{"formula": "LaCuOS(100) slab", "sg": "P4/nmm", "case": "7.9 Å thick film", "xc": "r2SCAN meta-GGA", "valence band maximum below the vacuum level [eV]": 3.96}